First-principles data

fluorinated (001) surface of monoclinic HfO2 with a bridging F coverage of 7.6 nm⁻², F atom (bonded to 2 Hf of the surface) of reacted F2 (split into 2 × F (on Hf)), coverage 0.95 per nm²
functional: r²SCAN ΔSCF on r²SCAN+rVV10 geometries
remark: its lab check passed, but had no case like this; one of several forms of this termination; the surface is metastable, as it has a lower form; other products may be lower
F 1s BE (vs. E_vac of the adsorbate-free surface, one-point calibration to experiment): 691.15 eV